Computed values

DFT-HSE06 predicts that a neutral vacant antimony site (site 8 of 8) in monoclinic ordered In0.625Al0.375Sb (space group Pm, monoclinic) (32-atom cell, chemical potentials of the pure elements) (remark: doubtful: it includes the strain energy of another functional's geometry) has a defect formation energy of 2.74 eV.
r2SCAN+SOC predicts that a neutral vacant strontium site in trigonal SrMgPt2Si2 (space group P-3m1, trigonal) (54-atom cell, chemical potentials of the pure elements) (remark: doubtful: it includes the strain energy of another functional's geometry) has a defect formation energy of 3.98 eV.
LAK gives a neutral iridium-on-titanium antisite defect in orthorhombic CaTi2IrO8 (space group Cmmm, orthorhombic) (24-atom cell, chemical potentials of the pure elements) (remark: doubtful: it includes the strain energy of another functional's geometry) a defect formation energy of 6.72 eV.
PET-OMat-S (machine-learned potential) predicts that a neutral vacant niobium site in tetragonal NbVB (space group I4/mmm, tetragonal) (30-atom cell, chemical potentials of the pure elements) has a defect formation energy of 5.35 eV.